When a (010)-oriented film of MnFe6Al5 (thickness ≈ 12 Å, indexed as {110} in the underlying cubic cell, Ga substituted for the outermost Al) is calculated with DFT-PBEsol, the average nearest-neighbor distance is 2.421 Å, the thickness d from the bottommost to the topmost atom is 10.53 Å and the minimum distance d_min from a substitution site to any atom in the rest of the slab is 2.469 Å. When the (010) surface of Pb4SSe3 (space group C2/m) (10.7 Å film) is calculated with DFT-r2SCAN, the average nearest-neighbor distance is 2.852 Å, the height difference between the highest and lowest nuclei in the film is 8.618 Å and the shortest interatomic distance is 2.595 Å. We ran DFT-r2SCAN on a (11-20)-oriented trigonal CaRu2O6 surface (space group P-31m) (5.2 Å thick) and found that its average nearest-neighbor distance is 1.866 Å, its height difference between the highest and lowest nuclei in the film is 4.339 Å and its shortest interatomic distance is 1.741 Å. When a (110)-oriented orthorhombic Sc3GaO surface (space group Cmcm) (9.5 Å thick) is calculated with DFT-r2SCAN, the average nearest-neighbor distance is 2.293 Å, the height difference between the highest and lowest nuclei in the film is 8.566 Å and the shortest interatomic distance is 2.083 Å.